Computed values

## gaseous PhPO3H2, name: phenylphosphonic acid
ωB97X-D3(BJ) results
P-O bond length (min.): 1.466 angstrom
largest bond distance r(P–O): 1.608 angstrom
R_O–H: 0.968 angstrom
R_P–C: 1.786 angstrom
minimum C-C bond length: 1.393 angstrom
maximum carbon-carbon bond distance: 1.402 angstrom